{"formula": "dissociation of adsorbed CH3CH(CH3)OH into adsorbed CH3C(CH3)OH and H on PF3-precovered Mo(110) (3.6 PF3 per nm²)", "case": "surface cell area 1.12 nm²", "xc": "harmonic transition-state theory on rev-vdW-DF2", "remark": "this method missed its lab check on clean surfaces' barriers; may be too fast, as any rise to the separated fragments isn't counted", "log10(k_f/s⁻¹) at 200 °C": 3.7, "log10(k_f/s⁻¹) at 300 °C": 5.2, "log10(k_f/s⁻¹) at 400 °C": 6.2}
{"formula": "reaction Ir(EtCp)(chd)* → Ir(cyclo[C(CH2CH2)CHCHCHCH])(chd)* + H* on Ir(100)", "case": "chd: 1,3-cyclohexadiene", "xc": "harmonic transition-state theory on rev-vdW-DF2", "remark": "this method missed its lab check on barriers; an adsorbed state has a lower form, perhaps behind a barrier", "log10(k_f/s⁻¹) at 200 °C": 7.8, "log10(k_f/s⁻¹) at 300 °C": 8.5, "log10(k_f/s⁻¹) at 400 °C": 9.1}
{"formula": "conversion of adsorbed Hf(NH)Br4 and adsorbed hydrogen into adsorbed Hf(NH)Br3 and adsorbed HBr on Hf/N-terminated HfN(100)", "xc": "harmonic transition-state theory on RPBE//rev-vdW-DF2", "remark": "a much lower path may exist; the path's real top is probably higher; only an estimate, as no saddle converged; a reactant or product has no intact minimum", "log10 k_fwd (s⁻¹ per site, unit coverages) at 200 °C": -11.9, "log10 k_fwd (s⁻¹ per site, unit coverages) at 300 °C": -7.5, "log10 k_fwd (s⁻¹ per site, unit coverages) at 400 °C": -4.4}
{"formula": "the reaction Ni(tmeda)Cl2* → NiCl2* + tmeda* on Al/Ni-terminated NiAl(110) precovered with 21.9 Ni per nm²", "case": "1.64 nm² cell, tmeda: tetramethylethylenediamine", "xc": "harmonic transition-state theory on r2SCAN+rVV10//rev-vdW-DF2", "remark": "the same calculation in rev-vdW-DF2 missed its lab check on clean surfaces' barriers; may include the slab's own magnetism; the program warned about an electronic state; an adsorbed state may be short-lived; the path may rise further; only an estimate, as no saddle converged; may be too fast, as any rise to the separated fragments isn't counted; may be bound too weakly, as this method favours another spin", "log10(k_f/s⁻¹) at 200 °C": 13.0, "log10(k_f/s⁻¹) at 300 °C": 13.1, "log10(k_f/s⁻¹) at 400 °C": 13.1}